Calculated properties

formula & system & theory & remark & QTAIM charge of the attacked Al center [e] & net Bader charge on the departing N [e] & q_Bader(attacking H of the molecule) [e] & QTAIM charge of the transferred H atom [e] \\
\hline
Al3O3N glass & reaction Al-N + H2 → Al-H + H-N of one molecule with one Al-N bond, at one 1.93 Å bond picked for a low product, with the attacked Al bonded to 2 O and 2 N, and the leaving N to 4 Al at angles of 100°, 107° and 107° to the bond, in the product & r2SCAN+rVV10 & a learned potential made the glass; other bonds change too & 2.42 & -1.95 & -0.80 & 0.35 \\